Computed values

HISS gives a Ga vacancy near the buried interface between amorphous HfO2 (top) and amorphous InGa3Zn2O8 (bottom) (d_int = 3.0 Å (in a-InGa3Zn2O8, from interface #1)) (remark: one site in one model; the defect moves or rebonds away from this site; includes a wider rearrangement of the stack; the same calculation in HSE06 missed its lab check) a transition level above valence band of amorphous InGa3Zn2O8 (+3/+2) of 1.24 eV. transition-state theory on rev-vdW-DF2//r2SCAN+rVV10 predicts that the reaction Si4H10(g) → Si2H5* + Si2H5* (dissociative adsorption) at the two atoms of one dimer (bare Si and bare Si) on otherwise H-covered Si(001)-2×1 (2.36 nm² cell) (remark: r2SCAN+rVV10 missed its lab check on barriers; a lower path may exist) has a log10 of the rate constant of crossing the barrier in s⁻¹ (from the adsorbed state, 800 °C) of 10.7 and a log10 of the rate constant of crossing the barrier in s⁻¹ (from the adsorbed state, 1000 °C) of 11.1. HSE06 gives vanadium (V, which isn't a vacancy) on Si's site next to a vacancy of Si in 4H-SiC in P63mc (4H polytype, charge -1, spin 1, on the hexagonal site of Si and the quasi-cubic site of Si, about Cs symmetry, nucleus: Si with 4 C at 1.83 to 1.91 Å, 3.68 Å from the atom with the most spin, mean of 2 alike) a net spin on the atom (in its Voronoi cell) of 0.007 electrons, a net s spin on the atom (in its PAW sphere) of -0.003 electrons, a net p spin on the atom (in its PAW sphere) of -0.004 electrons and a net d spin on the atom (in its PAW sphere) of 0.009 electrons. PBEsol gives the B step (close-packed, with a triangular microfacet) on the Ti-ended (111) surface of TiN in Fm-3m (unreconstructed, one layer high, from the vicinal (553) surface with terraces 11.2 Å wide, lowest-energy edge termination in PBEsol at midway chemical potentials, whose least coordinated atom is Ti with 3 neighbours, with 0.67 more N atoms per period than the crystal and its terraces would have) (remark: the same calculation in r2SCAN+rVV10 missed its lab check; the unreconstructed terrace may be unstable against steps) a step formation energy per period (chemical potentials midway between the pure elements' limits) of -527 meV, a step formation energy per length (chemical potentials midway between the pure elements' limits) of -176.9 meV/Å, a step formation energy per period (Ti-rich, at pure Ti's chemical potential) of 769 meV and a step formation energy per period (N-rich, at pure N's chemical potential) of -1822 meV. r2SCAN gives an As dangling bond (backed by one Al, one Ga and one In) with added OH near the interface of Al2O3 on As-terminated In0.5Ga0.5As(001) (1.1 Å into the In0.5Ga0.5As from interface 1, the upper As-terminated (001) face of In0.5Ga0.5As against Al2O3) (remark: one site in one model; the site was built around H, so may be tight; a lower structure may be missing; the passivant doesn't stay bonded at the defect; the defect moves or rebonds away from this site; not checked against measurements) a binding energy (positive if bound) relative to a free OH radical (charge 0 before and after) of 4.23 eV, a binding energy (positive if bound) relative to a free OH radical (Fermi level at the VBM of In0.5Ga0.5As) of 3.95 eV, a binding energy (positive if bound) relative to a free OH radical (Fermi level at mid-gap of In0.5Ga0.5As) of 4.04 eV and a binding energy (positive if bound) relative to a free OH radical (Fermi level at the CBM of In0.5Ga0.5As) of 4.14 eV. PBEsol at r2SCAN's lattice gives a defect pair of substitutional beryllium on the gallium site and an arsenic vacancy in CuAu-I ordered In0.5Ga0.5As (In and Ga in alternate (001) planes (the real alloy is mostly random), charge +2, Cs symmetry, local vibrational mode: the highest of 3, mainly a stretch of As-Be) a harmonic wavenumber (64-site cell, one k-point) of 533 cm-1. rev-vdW-DF2 gives the band of the Si-O stretch of OH bonded to Si (mixed with the bend of OH bonded to Si; the lower in wavenumber of 2 such; 2 modes per cell) at the reacting site after the step O-SiH2I* + H2O → O-SiH2(OH)* + HI (earlier: SiH2I2 binds at O-H and loses I as HI) on α-cristobalite SiO2(101) with a single-silanol density of 4.9 nm⁻² (1.6 nm² supercell) (remark: the product may have lower forms) a mean length of the stretching bonds of 1.655 Å. RPBE gives a lone S adatom on the bare (010) face of NiSi (space group No. 62 in the Pnma setting, b shortest) (remark: the same calculation in r2SCAN+rVV10 missed its lab check on barriers; probably depends on the cell's size; the thin slab distorts; the surface is metastable, as it has a lower form) a hopping diffusion barrier in the easiest direction of 0.514 eV and a hopping diffusion barrier in the second easiest direction of 1.116 eV. PBEsol predicts that Ga migration by the vacancy mechanism in W in Im-3m (path: the lowest for long-range travel, on W's site, paired with a vacancy of W) (remark: this method missed its lab check) has a migration barrier at a hydrostatic volume change of -1.5% of 2.024 eV, a migration barrier at a hydrostatic volume change of +1.5% of 2.017 eV, a migration barrier at -2% biaxial strain in the (110) plane in the most favourable orientation of 1.936 eV, a migration barrier at +2% biaxial strain in the (110) plane in the most favourable orientation of 1.916 eV, a migration barrier at -1% strain under uniaxial stress along [100] in the most favourable orientation of 2.007 eV and a migration barrier at +1% strain under uniaxial stress along [100] in the most favourable orientation of 2.001 eV. binary-encounter-Bethe (BEB) theory on Hartree-Fock orbitals with an ωB97M-V threshold predicts that gaseous BMe3(NHMe2) (name: (dimethylamine)trimethylboron) (remark: not checked against measurements) has an electron energy at the peak of the ionization cross section of 74 eV. HSE06 (relaxed in HSE06) gives interstitial H in amorphous In2O3 (in cells of 150 atoms) (mean across sites, E_F at CBM, reservoir ½H2) (remark: a learned potential made the glass; not checked against measurements) a formation energy (charge +1) of -1.32 eV and a formation energy (charge -1, counting only the hydride at -1) of 1.75 eV. r2SCAN gives a defect pair of substitutional germanium on the gallium site and substitutional magnesium on the gallium site in hexagonal GaN (ground-state structure at each charge state q) (remark: not checked against measurements) a lowest principal value of the elastic dipole (positive if it expands the crystal) (charge 0) of 1.1 eV, a middle principal value of the elastic dipole (positive if it expands the crystal) (charge 0) of 2.1 eV and a highest principal value of the elastic dipole (positive if it expands the crystal) (charge 0) of 3.0 eV. PBEsol ΔSCF on r2SCAN+rVV10 geometries predicts that a Cl atom (bonded to Hf of the surface; accepting an H bond from N) of reacted Cl2 (split into Cl (on Hf) and Cl (on N)) on aminated m-HfO2(001) with 3.8 bridging NH2/nm² and 3.8 bridging OH/nm² (areal coverage of 0.95 per square nanometer) (remark: its lab check passed, but had no case like this; the surface is metastable, as it has a lower form; other products may be lower) has a core-level Cl 2p3/2 binding energy (from the vacuum level of the adsorbate-free surface, calibrated to one measured line) of 202.25 eV. r2SCAN+rVV10 gives Sn substituting for Cu at the Al-terminated θ-CuAl2(001)/bilayer graphene coincidence interface (one solute in every 1.08 nm², 3:20 surface cells coincident, 15° twist, graphene lattice strained by 3.5% and -0.4%) (remark: not checked against measurements; an idealized interface, with no sites tried inside the graphene) a segregation energy from a substitutional site in bulk CuAl2 (negative if bound) (most stable site) of -1.16 eV. r2SCAN on HSE06 geometries predicts that a defect pair of substitutional lanthanum on the aluminum site and an oxygen self-interstitial in α-Al2O3 (charge +2, spin 1, about C1 symmetry, nucleus: O with 3 Al at 1.85 to 1.94 Å, 1 O at 2.10 Å and 1 La at 2.25 Å, 2.1 Å from the atom with the most spin) has a quadrupole coupling eQVzz/h of ¹⁷O of -4.75 MHz and a net spin on the atom (in its Voronoi cell) of 0.332 electrons. r2SCAN+rVV10 predicts that the band of the antisymmetric C-H stretch of CH3 bonded to C (4 modes per cell) at the reacting site before the step ZnEt* → Zn* + Et* (earlier: ZnEt2 dissociates at its bond to Et) on clean Ir(111) (1.0 nm² supercell) has a mean length of the stretching bonds of 1.097 Å. TASK predicts that a missing Si atom close to the Al2O3/Si(001) heterointerface (0.2 Å into the Si from interface 1, the upper (001) face of Si against Al2O3, at a site bonded to 2 O + 2 Si) (remark: one site in one model; one charge is only metastable; includes a wider rearrangement of the stack; the carrier is trapped on other atoms nearby; its rebonding leaves an atom further out short of a bond; not converged with the cell's size; the same calculation in HSE06 missed its lab check) has a transition level above valence band of Si (-1/-2) of 1.53 eV. r2SCAN on r2SCAN+rVV10 geometries gives intact adsorbed Mo(NtBu)2(NMe2)2 on clean Ru(0001) (areal coverage of 0.63 per square nanometer) (remark: partly dissociated, with a bond stretched by over 18%) a work function with the adsorbate of 3.48 eV. HSE06 predicts that zirconium diffusing interstitially in hafnon (HfSiO4) (path: the lowest for long-range travel along one line, charge +2) (remark: not checked against measurements) has a lowest principal value of the saddle's elastic dipole less the ground state's orientation average (positive if it expands the crystal) of -5.9 eV, a middle principal value of the saddle's elastic dipole less the ground state's orientation average (positive if it expands the crystal) of 2.4 eV and a highest principal value of the saddle's elastic dipole less the ground state's orientation average (positive if it expands the crystal) of 9.6 eV. r2SCAN+rVV10 predicts that one HF molecule in GeO2 in the amorphous state (static geometry at the minimum-energy site of one simulation cell, centre 2.4 Å from the closest atom of the guest-free glass, closest contact H···O = 1.45 Å) (remark: a learned potential made the glass) has a harmonic wavenumber of the guest with the glass held still (highest mode) of 2600 cm-1, a harmonic wavenumber of the guest with the glass held still (2nd highest mode) of 990 cm-1, a harmonic wavenumber of the guest with the glass held still (3rd highest mode) of 960 cm-1, a harmonic wavenumber of the guest with the glass held still (4th highest mode) of 340 cm-1, a harmonic wavenumber of the guest with the glass held still (5th highest mode) of 220 cm-1 and a harmonic wavenumber of the guest with the glass held still (6th highest mode) of 150 cm-1. r2SCAN on r2SCAN+rVV10 geometries gives the reaction Si-Si + HCl → Si-Cl + H-Si of one molecule with one Si-Si bond in amorphous SiO_x (x = 1.75) in a supercell of composition Si40O70 (lowest value found among bonds of this type) (remark: barely checked against measurements; the glass is a bond-switching model; probably about 0.2 eV too low, to judge by coupled cluster on molecules) a transition-state energy (relative to the free gas and the empty glass) of 1.19 eV. HSE06 on r2SCAN+rVV10 geometries predicts that 2L WSSe (SWSe–SeWS, AbA BcB stacking) (biaxial strain ε = -4%, site order: bottom to top, uppercase = anion) (remark: not checked against measurements) has a splitting of the top two valence bands at K of 28 meV and a mean electrostatic potential at the upper layer's atoms minus the lower's of -18.6 mV. r2SCAN+rVV10 gives one Ne atom in GeS2 in the amorphous state (static geometry at the minimum-energy site of one simulation cell, centre 3.21 Å from the closest atom of the guest-free glass, closest contact Ne···S = 3.21 Å) (remark: a learned potential made the glass) a Bader charge of Ne of -0.02 e, a largest displacement of an atom of the glass of 0.03 Å and a strain energy of the glass of 0.00 eV. r2SCAN gives a defect pair of substitutional hafnium on the zirconium site and an oxygen self-interstitial in monoclinic ZrO2 in P2_1/c (in the q = +2 charge state) (remark: such values missed their lab check) an initial-state O 1s binding-energy shift from the perfect crystal (one atom 3.1 Å from the defect's centre, the lower in value of 2 sorts there) of 0.26 eV, an initial-state O 1s binding-energy shift from the perfect crystal (one atom 3.1 Å from the defect's centre, the higher in value of 2 sorts there) of 0.39 eV, an initial-state O 1s binding-energy shift from the perfect crystal (one atom 3.3 Å from the defect's centre) of 0.52 eV, an initial-state O 1s binding-energy shift from the perfect crystal (one atom 3.4 Å from the defect's centre) of 0.39 eV, an initial-state O 1s binding-energy shift from the perfect crystal (one atom 3.5 Å from the defect's centre) of 0.35 eV and an initial-state O 1s binding-energy shift from the perfect crystal (one atom 4.0 Å from the defect's centre) of 0.60 eV. r2SCAN+rVV10 gives the band of the N-C stretch of CH3 bonded to N (mixed with the C-C stretch of CH3 bonded to C; the lower in wavenumber of 2 such; 3 modes per cell) at the reacting site after the step Ge-H* + Hf(NEtMe)4 → Ge-Hf(NEtMe)3* + HNEtMe on Ge(100)-(2×1), with one H on each dimer atom (1.3 nm² cell) (remark: the product may have lower forms) a harmonic wavenumber (intensity-weighted mean) of 1016 cm-1. PW6B95-D3(BJ)//ωB97X-D3(BJ) predicts that the gas-phase reaction between Rh(hfac)(CO)2 and AlCl3 that forms RhCl(CO)2 and Al(hfac)Cl2 (hfac: hexafluoroacetylacetonate) (remark: not checked against measurements) has a transition-state enthalpy at 298 K (relative to the separated reactants, singlet path, step 2 of 2) of -96.4 kJ/mol. r2SCAN predicts that a Zn atom (bonded to 4 O; 3.54 Å from the defect) at an O vacancy holding two H (charge 0; as two H on metals; the missing O was bonded to 1 In and 3 Zn; nearest metals Zn at 1.9 Å, Zn at 2.0 Å, In at 2.1 Å, Zn at 2.7 Å and Zn at 2.9 Å) in amorphous In-Zn oxide (In:Zn = 1:2) (remark: such values missed their lab check; a learned potential made the glass) has a quadrupole coupling C_Q of ⁶⁷Zn of 33.9 MHz and a field-gradient asymmetry η of 0.43. PBEsol on r2SCAN geometries predicts that substitutional lanthanum on the aluminum site in ScAl in Pm-3m (remark: not checked against measurements; may not be converged with the cell's size) has a solution energy (against bulk La and bulk Al) of 2.60 eV. r2SCAN with a full core hole predicts that an O atom (neighbours Ga at 1.83 Å (which has 4 O), Ga at 1.84 Å (4 O), Zn at 2.00 Å (4 O)) in amorphous oxide of Ga and Zn in the atomic ratio 5:1 (undefected host, quenched structure no. 5, broadening width 1 eV, energies corrected to reproduce the experimental peak in ZnO) (remark: not checked against measurements; a learned potential made the glass) has a peak cross-section of the O K-edge absorption (1st of 2 peaks) of 1.18 Mb and a peak cross-section of the O K-edge absorption (2nd of 2 peaks) of 1.01 Mb. PBE0-D3(BJ)/SMD//B3LYP-D4 predicts that Si-Si oxidation in the SiH2F-SiH3 silicon cluster model by H2SO5(aq) (3 additional explicit water molecules, 1 M preassociated etchant, stepwise oxidation) (remark: this method missed its lab check) has a Gibbs energy barrier at 25 °C (largest rise from the reactants or any minimum reached first) of 81.0 kJ/mol and a log10 of the Eyring rate per bond in s⁻¹ (25 °C, 1 mol/L of preassociated etchant) of -1.4. r2SCAN gives an O atom (bonded to 1 Ga and 3 Zn; 2.80 Å from the defect) at interstitial H (charge -1; as H on metal; nearest metals Ga at 1.5 Å, Ga at 2.6 Å, Ga at 2.8 Å, Ga at 3.1 Å and Zn at 3.1 Å) in amorphous oxide of Ga and Zn in the atomic ratio 2:1 (remark: not checked against measurements; a learned potential made the glass; usually not the lowest form at this charge; includes a lasting rearrangement of the glass; without the cell's charged background, about 0.2 eV higher per unit of positive charge; with the core hole its sign may differ) an initial-state O 1s binding-energy shift (relative to its element's mean in the defect-free film) of 0.24 eV and an initial-state O 1s binding-energy shift (relative to the same atom without the defect) of -0.17 eV. r2SCAN ΔSCF gives an N atom (bonded to 4 Ti at 1.85 to 2.42 Å; 2.2 Å from the defect's centre; 0.4 Å into the electrode from the electrode's outer plane that the polarization points towards) at interstitial O (2.6 Å into the electrode from the electrode's outer plane that the polarization points towards) in a stack of orthorhombic Hf0.5Zr0.5O2 between TiN(111) electrodes (remark: atoms' shifts narrowly missed their lab check; one small model of the interface; a lower structure may be missing; the stack's own moments are left out) a core-level N 1s binding-energy shift (relative to the same atom without the defect) of -1.15 eV.